Compound  Space group  Theory  Result
tetragonal MgZnSe2  P-4m2  HSE06  calculated minimum direct band gap 2.94 eV; calculated SOC-corrected band gap 2.80 eV; calculated minimum direct band gap with spin-orbit coupling 2.80 eV
trigonal MgAg2In2  P-3m1  r2SCAN  ⟨V_Bader⟩(Mg) 7.3 Å3; ⟨V_Bader⟩(Ag) 24.7 Å3; ⟨V_Bader⟩(In) 24.9 Å3
KZn2(BO3)Cl2  R32  r2SCAN shifted to the HSE06 gap  ordinary refractive index at 589 nm 1.56; nc(589 nm) 1.58
CaMo6Te6  P-6  r2SCAN+rVV10  mean Bader effective charge QB of Ca 1.49 e; mean Bader effective charge QB of Mo 0.46 e; mean Bader effective charge QB of Te -0.71 e
triclinic PdInF6  P-1  r2SCAN  heat of formation -2.1 eV atom⁻¹
monoclinic K2PaNpS4  P2/m  r2SCAN+rVV10  V/N 26 Å3/atom
tetragonal Pt12In3Al  P4/mmm  r2SCAN  interband contribution to ε2 at 3 eV 14; interband contribution to ε2 at 5 eV 7.1
triclinic K2Mo4O13  -  r2SCAN  density-of-states mass of conduction electrons 12 m_e; CB effective density of states at 300 K 9.8e+20 per cm³; E_CB2 − E_CB1 0.03 eV; effective mass of holes 30 m_e; hole density-of-states effective mass 16 m_e; effective DOS Nv (T = 300 K) 1.7e+21 per cm³